DFT results

| formula | system | theory | remark | result |
|---|---|---|---|---|
| Mg_Al complexed with Hf_Al at the (21-30) wall between 180° domains in wurtzite-structured AlN | IDB*, kink density 1 per 2.5 cells, wall displacement via kink migration, defect charge state q = 0, located at (0.333, 0.667, 0) and (-0.667, -0.333, 0) in the non-polar reference (parent) cell, wall coverage one per 82 Å² | PBEsol on r2SCAN+rVV10 geometries | not checked against measurements | defect–wall interaction energy, with attraction counted as positive 0.062 eV; absolute value of the defect energy difference between the two domains 0.000 eV |
| vacancy of O at the head-to-tail 90° domain wall on (011) in polar orthorhombic (Pca21) HfO2 | a twin that exchanges b and c, by the operation (a,c,b), charge 0, defect at (0.25, 0.75, 0.75) of the non-polar parent's cell, 3-fold O site, one defect per 74 Å² of wall | HSE06 on r2SCAN+rVV10 geometries | not checked against measurements; the wall slides freely from some places | defect–wall interaction energy, with attraction counted as positive 0.253 eV |
| Zr in place of Hf at the 180° domain wall on (100) in polar orthorhombic (Pca21) Hf0.5Zr0.5O2 | with the tetragonal pattern kept and the polar layers in register, cations ordered in planes that alternate along c, charge 0, defect at (0, 0, 0) of the non-polar parent's cell, one defect per 51 Å² of wall | PBEsol on r2SCAN+rVV10 geometries | not checked against measurements; the fixed cell favours places midway through a step | defect–wall interaction energy, with attraction counted as positive 0.006 eV |
| wurtzite GaN with Nb replacing Ga at the 180° domain wall on (10-10) | IDB*-type inversion domain wall (zigzag), defect in the +2 charge state, areal defect density 1/99 Å⁻² | r2SCAN on r2SCAN+rVV10 geometries | not checked against measurements; uncorrected for its images' field, which can attract the wall | defect–wall interaction energy, with attraction counted as positive 0.200 eV; absolute value of the defect energy difference between the two domains 0.000 eV |
| substitutional N atom occupying the O site at the (11-20) wall between 180° domains in R3c LiNbO3 | wall of Y type, charge -1, defect at (0.625, 0.875, 0.25) in the non-polar parent phase's rhombohedral cell, coverage of one defect per 82 Å² of wall | r2SCAN on r2SCAN+rVV10 geometries | not checked against measurements; the two domains differ here, though by symmetry they shouldn't; uncorrected for its images' field, which can attract the wall | defect–wall interaction energy, with attraction counted as positive -0.007 eV; absolute value of the defect energy difference between the two domains 0.034 eV |
| C in place of N at the 180° domain wall on (10-10) in wurtzite AlN | the zigzag inversion boundary IDB*, charge -1, one defect per 93 Å² of wall | LDA on r2SCAN+rVV10 geometries | not checked against measurements; uncorrected for its images' field, which can attract the wall | defect–wall interaction energy, with attraction counted as positive 0.029 eV; absolute value of the defect energy difference between the two domains 0.000 eV |
| Y-for-Hf substitution at a (011)-plane 90° domain wall with head-to-tail polarization in the Pca2_1 phase of HfO2 | twin operation (a,c,b) swapping the b and c axes, q = -1, defect position (0.5, 0.5, 0) in the non-polar parent cell, wall area per defect 74 Å² | HSE06 on r2SCAN+rVV10 geometries | not checked against measurements; the periodic cell distorts the wall's potential step; the wall slides freely from some places; uncorrected for its images' field, which can attract the wall | defect–wall interaction energy, with attraction counted as positive 0.085 eV |
| Bi in place of Pb at the 180° domain wall on (100) in tetragonal PbTiO3 | with a and b clamped to SrTiO3, charge +1, defect at (0, 0, 0) of the non-polar parent's cell, one defect per 65 Å² of wall | PBEsol on r2SCAN+rVV10 geometries | not checked against measurements; uncorrected for its images' field, which can attract the wall | defect–wall interaction energy, with attraction counted as positive 0.009 eV; absolute value of the defect energy difference between the two domains 0.001 eV |
| substitutional lanthanum at the Hf site in the 180° polarization domain wall lying on (010) in Pca2_1 HfO2 | locally Pbca wall with tetragonal-mode reversal but no polar-layer shift, one q = -1 defect per 106 Å² of wall, located at (0, 0, 0) in the non-polar parent cell | r2SCAN on r2SCAN+rVV10 geometries | not checked against measurements; uncorrected for its images' field, which can attract the wall | defect–wall interaction energy, with attraction counted as positive 0.087 eV; absolute value of the defect energy difference between the two domains 0.001 eV |
| N vacancy at the 180° domain wall on (21-30) in wurtzite GaN | array of kinks spaced 2.5 cells apart on an IDB*, wall moves as the kinks move, defect of charge +3, wall area 87 Å²/defect | r2SCAN on r2SCAN+rVV10 geometries | not checked against measurements; one structure has almost no gap; uncorrected for its images' field, which can attract the wall | defect–wall interaction energy, with attraction counted as positive 0.441 eV; absolute value of the defect energy difference between the two domains 0.000 eV |
| substitutional germanium at the Zr site in the 180° polarization domain wall lying on (010) in Pca2_1 ZrO2 | DW type: tetragonal pattern conserved with no polar-layer offset, charge: 0, defect position in nonpolar parent cell: (0, 0, 0), DW area per defect: 54 Å² | r2SCAN on r2SCAN+rVV10 geometries | not checked against measurements; the wall slides freely from some places | defect–wall interaction energy, with attraction counted as positive 0.668 eV |
| polar orthorhombic Pca2₁ ZrO2 with an O vacancy at the 180° domain wall on (010) | q = +2, O site (CN 3), defect at frac. coords. (0.25, 0.75, 0.25) of the nonpolar parent, Pbca-type DW with tetragonal mode flipped and polar layers in register, DW area 54 Å²/defect | PBEsol on r2SCAN+rVV10 geometries | not checked against measurements; uncorrected for its images' field, which can attract the wall | defect–wall interaction energy, with attraction counted as positive -0.001 eV; absolute value of the defect energy difference between the two domains 0.001 eV |
| vacancy of Pb paired with a vacancy of O at the 180° domain wall on (100) in tetragonal PbTiO3 | with a and b clamped to SrTiO3, charge 0, defect at (0, 0, 0) and (-0.5, 0, -0.5) of the non-polar parent's cell, one defect per 65 Å² of wall | r2SCAN on r2SCAN+rVV10 geometries | not checked against measurements | defect–wall interaction energy, with attraction counted as positive 0.272 eV; absolute value of the defect energy difference between the two domains 0.436 eV |
| B in place of Al at the 180° domain wall on (21-30) in wurtzite AlN | an IDB* with a kink every 2½ cells, whose step moves those kinks, at +2% biaxial strain across the polar axis, charge 0, one defect per 82 Å² of wall | LDA on r2SCAN+rVV10 geometries | not checked against measurements | defect–wall interaction energy, with attraction counted as positive 0.120 eV; absolute value of the defect energy difference between the two domains 0.001 eV |
| Lu in place of Al at the 180° domain wall on (11-20) in wurtzite AlN | the armchair inversion boundary, charge 0, one defect per 107 Å² of wall | r2SCAN+rVV10 | not checked against measurements | defect–wall interaction energy, with attraction counted as positive 0.026 eV; absolute value of the defect energy difference between the two domains 0.000 eV |
| Fe in place of Ti paired with a vacancy of O at the head-to-tail 90° domain wall on (101) in tetragonal PbTiO3 | charge +1, defect at (0.5, 0.5, 0.5) and (0.5, 0.5, 0) of the non-polar parent's cell, one defect per 89 Å² of wall | PBEsol on r2SCAN+rVV10 geometries | not checked against measurements; the periodic cell distorts the wall's potential step; uncorrected for its images' field, which can attract the wall | defect–wall interaction energy, with attraction counted as positive 0.237 eV; absolute value of the defect energy difference between the two domains 0.122 eV |
| Ta in place of Hf paired with N in place of O at the 180° domain wall on (010) in polar orthorhombic (Pca21) Hf0.5Zr0.5O2 | with the tetragonal pattern reversed and the polar layers in register, which is locally Pbca, cations ordered in planes that alternate along c, charge 0, defect at (0, 0, 0) and (0.25, -0.25, -0.25) of the non-polar parent's cell, 3-fold O site, one defect per 53 Å² of wall | HSE06 on r2SCAN+rVV10 geometries | not checked against measurements | defect–wall interaction energy, with attraction counted as positive -0.004 eV; absolute value of the defect energy difference between the two domains 0.381 eV |
| Be in place of Al at the 180° domain wall on (10-10) in wurtzite AlN | the zigzag inversion boundary IDB*, charge -1, one defect per 185 Å² of wall | PBEsol on r2SCAN+rVV10 geometries | not checked against measurements; uncorrected for its images' field, which can attract the wall | defect–wall interaction energy, with attraction counted as positive 0.145 eV; absolute value of the defect energy difference between the two domains 0.000 eV |
| scandium substituting for titanium at the 180-degree domain wall on (100) in tetragonal PbTiO3 | epitaxially strained to SrTiO3 (a and b fixed), charge state q = -1, defect at fractional coordinates (0.5, 0.5, 0.5) of the non-polar parent cell, one defect per 65 Å² of wall | LDA on r2SCAN+rVV10 geometries | not checked against measurements; uncorrected for its images' field, which can attract the wall | defect–wall interaction energy, with attraction counted as positive 0.111 eV; absolute value of the defect energy difference between the two domains 0.001 eV |
| tungsten substituting for titanium at the 180-degree domain wall on (100) in tetragonal BaTiO3 | epitaxially strained to SrTiO3 (a and b fixed), charge state q = +2, defect at fractional coordinates (0.5, 0.5, 0.5) of the non-polar parent cell, one defect per 65 Å² of wall | PBEsol on r2SCAN+rVV10 geometries | not checked against measurements; uncorrected for its images' field, which can attract the wall | defect–wall interaction energy, with attraction counted as positive 0.002 eV; absolute value of the defect energy difference between the two domains 0.000 eV |
| wurtzite AlN with In replacing Al at the 180° domain wall on (10-10) | IDB*-type inversion domain wall (zigzag), defect in the 0 charge state, areal defect density 1/185 Å⁻² | HSE06 on r2SCAN+rVV10 geometries | not checked against measurements | defect–wall interaction energy, with attraction counted as positive 0.009 eV; absolute value of the defect energy difference between the two domains 0.000 eV |
| substitutional silicon at the Zr site in the 180° polarization domain wall lying on (010) in Pca2_1 ZrO2 | locally Pbca wall with tetragonal-mode reversal but no polar-layer shift, one q = 0 defect per 54 Å² of wall, located at (0, 0, 0) in the non-polar parent cell | LDA on r2SCAN+rVV10 geometries | not checked against measurements | defect–wall interaction energy, with attraction counted as positive 0.013 eV; absolute value of the defect energy difference between the two domains 0.000 eV |
| H_i• bound to lattice oxygen at the (21-30) 180° domain boundary of wurtzite ZnO | array of kinks spaced 2.5 cells apart on an IDB*, wall moves as the kinks move, defect of charge +1, wall area 89 Å²/defect | PBEsol on r2SCAN+rVV10 geometries | not checked against measurements; the defect partly reverses its neighbours; uncorrected for its images' field, which can attract the wall | defect–wall interaction energy, with attraction counted as positive 0.349 eV; absolute value of the defect energy difference between the two domains 0.000 eV |
| La in place of Al at the 180° domain wall on (10-10) in wurtzite AlN | the zigzag inversion boundary IDB*, charge 0, one defect per 93 Å² of wall | r2SCAN+rVV10 | not checked against measurements; a deeper place may be missing | defect–wall interaction energy, with attraction counted as positive 0.054 eV |
| wurtzite AlN with Hf replacing Al at the 180° domain wall on (21-30) | IDB* inversion boundary, one kink per 2½ unit cells, kink-migration step, biaxial strain of +4% ⊥ P, defect charge q = +1, one defect per 83 Å² of boundary | r2SCAN+rVV10 | not checked against measurements; uncorrected for its images' field, which can attract the wall | defect–wall interaction energy, with attraction counted as positive 0.133 eV; absolute value of the defect energy difference between the two domains 0.000 eV |
| Sc_Al–V_N pair at the 180° (11-20) DW in wurtzite-phase AlN | armchair inversion domain wall, net defect charge +1, positions (0.333, 0.667, 0) and (0.333, 0.667, -0.5) in the non-polar parent unit cell, 107 Å² of wall per defect pair | HSE06 on r2SCAN+rVV10 geometries | not checked against measurements; uncorrected for its images' field, which can attract the wall | defect–wall interaction energy, with attraction counted as positive 0.187 eV; absolute value of the defect energy difference between the two domains 0.201 eV |
| manganese substituting for titanium at the 180-degree domain wall on (100) in tetragonal PbTiO3 | epitaxially strained to SrTiO3 (a and b fixed), charge state q = 0, defect at fractional coordinates (0.5, 0.5, 0.5) of the non-polar parent cell, one defect per 65 Å² of wall | PBEsol on r2SCAN+rVV10 geometries | not checked against measurements | defect–wall interaction energy, with attraction counted as positive 0.105 eV; absolute value of the defect energy difference between the two domains 0.001 eV |
| substitutional nitrogen at the O site in the 180° polarization domain wall lying on (010) in Pca2_1 HfO2 | tetragonal order parameter of equal sign on both sides, polar layers in registry, charge q = -1, defect at (0.25, 0.75, 0.25) referred to the nonpolar parent cell, O site (CN 3), 106 Å² of wall per defect | r2SCAN on r2SCAN+rVV10 geometries | not checked against measurements; uncorrected for its images' field, which can attract the wall | defect–wall interaction energy, with attraction counted as positive 0.129 eV; absolute value of the defect energy difference between the two domains 0.003 eV |
| Al substituting for Zr paired with an O vacancy at the 180° domain wall on (010) in polar orthorhombic (Pca2₁) ZrO2 | X_2^- mode changes sign across the DW, polar layers unshifted (locally Pbca), q = +1, pair at (0, 0, 0) and (0.25, -0.25, -0.25) in the nonpolar reference cell, O_3c site, 1 pair/54 Å² of DW | r2SCAN on r2SCAN+rVV10 geometries | not checked against measurements; the defect partly reverses its neighbours; uncorrected for its images' field, which can attract the wall | defect–wall interaction energy, with attraction counted as positive -0.005 eV; absolute value of the defect energy difference between the two domains 0.432 eV |
| substitutional tungsten at the Hf site in the 180° polarization domain wall lying on (010) in Pca2_1 HfO2 | locally Pbca wall with tetragonal-mode reversal but no polar-layer shift, one q = +2 defect per 53 Å² of wall, located at (0, 0, 0) in the non-polar parent cell | r2SCAN on r2SCAN+rVV10 geometries | not checked against measurements; uncorrected for its images' field, which can attract the wall | defect–wall interaction energy, with attraction counted as positive -0.010 eV; absolute value of the defect energy difference between the two domains 0.001 eV |
| Mg-for-Al and O-for-N co-substitution pair at the (11-20) 180° domain wall of wurtzite-structure AlN | armchair inversion domain wall, net defect charge 0, positions (0.333, 0.667, 0) and (0.333, 0.667, -0.5) in the non-polar parent unit cell, 107 Å² of wall per defect pair | LDA on r2SCAN+rVV10 geometries | not checked against measurements | defect–wall interaction energy, with attraction counted as positive 0.082 eV; absolute value of the defect energy difference between the two domains 0.492 eV |
| Sc_Ga–V_N pair at the 180° (10-10) DW in wurtzite-phase GaN | IDB* inversion domain boundary, zigzag, net defect charge +1e, x, y, z = (0.333, 0.667, 0) and (0.333, 0.667, -0.5) in the nonpolar parent phase, one defect in every 99 Å² of boundary | PBEsol on r2SCAN+rVV10 geometries | not checked against measurements; uncorrected for its images' field, which can attract the wall | defect–wall interaction energy, with attraction counted as positive 0.395 eV; absolute value of the defect energy difference between the two domains 0.033 eV |